First-principles data

| Crystal | Space group | Case | Method | Remark | Result |
|---|---|---|---|---|---|
| ScRuNiAl | F-43m | - | r2SCAN meta-GGA | - | density of states within about 0.2 eV of the Fermi level 0.225 states/eV per atom; mean Fermi velocity 3.877 10⁵ m/s; shear modulus (Hill average) 89.18 GPa; Young's modulus (Hill average) 226.5 GPa; elastic constant C11 283.6 GPa; elastic constant C12 104.5 GPa |
| kotulskite (PdTe) | - | +1.2% uniaxial deformation along [1$\bar{1}$00] | GGA-PBEsol | - | density of states within about 0.2 eV of the Fermi level 0.509 states/eV per atom; mean Fermi velocity 5.860 10⁵ m/s; energy relative to the unstrained cell 0.600 meV/atom; uniaxial stress, positive in tension 0.777 GPa |
| Nb2W3Mo4 | P-3m1 | -0.5% biaxial strain in the (0001) plane | GGA-PBEsol | - | density of states within about 0.2 eV of the Fermi level 0.485 states/eV per atom; energy relative to the unstrained cell 0.885 meV/atom; mean in-plane stress, positive in tension -2.069 GPa |
| AlCTa$_{2}$ MAX phase | - | -3% biaxial strain parallel to (11$\bar{2}$0), zero out-of-plane strain | LAK | - | density of states within about 0.2 eV of the Fermi level 0.255 states/eV per atom |
| Ge$_{4}$Sn | R3m | - | GGA-PBEsol | - | density of states within about 0.2 eV of the Fermi level 0.055 states/eV per atom; shear modulus (Hill average) 36.09 GPa; Young's modulus (Hill average) 90.08 GPa; elastic constant C11 110.7 GPa; elastic constant C12 38.21 GPa; elastic constant C13 29.11 GPa |
| CMo$_{2}$NTi$_{2}$ | Imm2 | - | DFT-LDA | - | density of states within about 0.2 eV of the Fermi level 0.727 states/eV per atom |
| AuLa$_{2}$O$_{2}$ | I4/mmm | constrained to the Y$_{2}$AuO$_{2}$ lattice | r2SCAN meta-GGA | - | density of states within about 0.2 eV of the Fermi level 0.305 states/eV per atom; Drude plasma energy (mean over directions) 3.428 eV; Drude plasma energy (in the basal plane) 4.170 eV; Drude plasma energy (along c) 0.683 eV; resistivity times mean free path, ρλ (mean over directions) 22.78 10⁻¹⁶ Ω m²; resistivity times mean free path, ρλ (in the basal plane) 15.37 10⁻¹⁶ Ω m² |
| As$_{2}$B$_{3}$InN$_{2}$ | Amm2 | - | HSE06 hybrid DFT | doubtful: it relaxed to a cell whose proportions differ from the given one's by over 8% | density of states within about 0.2 eV of the Fermi level 0.151 states/eV per atom |
| Pd$_{7}$Zn | Fm$\bar{3}$m | constrained to the Au$_{7}$Zn lattice | PBEsol+SOC | - | density of states within about 0.2 eV of the Fermi level 1.776 states/eV per atom |
| GaNi$_{2}$Ti | P4/mmm | - | HISS | - | density of states within about 0.2 eV of the Fermi level 0.446 states/eV per atom; mean Fermi velocity 4.125 10⁵ m/s |
| VPtNi | P-6m2 | - | HISS | - | density of states within about 0.2 eV of the Fermi level 0.453 states/eV per atom; mean Fermi velocity 6.464 10⁵ m/s |
| AuHfMoZr | P4mm | - | optB86b-vdW | - | density of states within about 0.2 eV of the Fermi level 0.758 states/eV per atom; mean Fermi velocity 4.123 10⁵ m/s |